Calculated properties

[rev-vdW-DF2] atomic O on the Si-terminated hexagonal MoSi2(10-11) surface, weakest-bound O at 9.8 atoms/nm² (7/cell), most stable site, others still adsorbed (remark: the layer reconstructs the surface, and other reconstructions may be lower): O vibrational frequency (lowest of three modes, frozen lattice) = 241 cm^-1, second lowest of the three O normal-mode frequencies in a rigid host = 463 cm^-1, frequency ν of the stiffest of the three localized O modes with the host held fixed = 623 cm^-1